Simulation summary

When CoIrGe2 (P2_1) is calculated with PET-OMat-S (machine-learned potential), the formation energy is -0.18 eV per atom.

We ran GGA-PBEsol on BiAgOTe (P4/nmm) and found that its formation energy is -0.62 eV per atom.

We ran GGA-PBE on CoFe3B2 (Fmm2) and found that its formation energy is -0.30 eV per atom.

When SnGeSi (Imm2) is calculated with GGA-PBEsol, the formation energy is 0.09 eV per atom.

When Ni3Au2Ag3Sn4 (P2/m) is calculated with GGA-PBE, the formation energy is -0.04 eV per atom.

We ran PBE+D3(BJ) on Mo2Se3Te (Pmc2_1) and found that its formation energy is -0.56 eV per atom.

We ran PET-OMAD-S (machine-learned potential) on Al4RuMo (Cmmm) and found that its formation energy is -0.37 eV per atom.

We ran PBE+D3(BJ) on Ga3AlAg4O4Se4 (R3m) and found that its formation energy is -0.62 eV per atom.

When WMoSeTe3 (Pm) is calculated with PET-OMat-S (machine-learned potential) (remark: doubtful: it includes the strain energy of another functional's geometry), the formation energy is -0.27 eV per atom.

We ran GGA-PBE on Cs3Cu2AuZr3N6 (C222) and found that its formation energy is -0.46 eV per atom.

We ran MACE-MPA-0+D3(BJ) (machine-learned potential) on Zn4MgO5 (R3m) and found that its formation energy is -1.82 eV per atom.

We ran GGA-PBEsol on AlOs2Ta (Fm-3m) and found that its formation energy is -0.50 eV per atom.